First-principles data

When the reaction CH2NH2* → CH2NH* + H* on Al/Sc-terminated Al3Sc(111) is calculated with RPBE//rev-vdW-DF2 (remark: not checked against measurements), the surface reaction energy ΔE, each adsorbate in its own cell is -0.36 eV.